Computed values

zinc-blende GeSi in F-43m | Boltzmann transport at a constant relaxation time (r2SCAN's bands fitted to HSE06's, with spin-orbit coupling) | hole transport effective mass at 600 K and a carrier density of 10²¹ cm⁻³ 0.36 m₀ | Seebeck coefficient at 600 K and a hole concentration of 10²¹ cm⁻³ in the constant relaxation time approximation 61.6 μV K⁻¹ | peak σS² along the most favorable axis relative to σS² along the least favorable axis at equal n-type doping (600 K) 1.0 | peak σS² along the most favourable axis relative to σS² along the least favourable axis at equal p-type doping (600 K) 1.0 | Nv*K* (n-type, n = 10²¹ cm⁻³, T = 600 K) 6.8 | p-type Fermi surface complexity factor Nv*K* (10²¹ cm⁻³, 600 K) 5.0
CsCu₃TiSe₄ in P2₁/m | Boltzmann transport at a constant relaxation time (r2SCAN's bands fitted to HSE06's, with spin-orbit coupling) | hole transport effective mass at 600 K and a carrier density of 10²¹ cm⁻³ 1.28 m₀ | Seebeck coefficient at 600 K and a hole concentration of 10²¹ cm⁻³ in the constant relaxation time approximation 63 μV K⁻¹ | peak σS² along the most favorable axis relative to σS² along the least favorable axis at equal n-type doping (600 K) 5.8 | peak σS² along the most favourable axis relative to σS² along the least favourable axis at equal p-type doping (600 K) 36.9 | Nv*K* (n-type, n = 10²¹ cm⁻³, T = 600 K) 0.7 | p-type Fermi surface complexity factor Nv*K* (10²¹ cm⁻³, 600 K) 0.8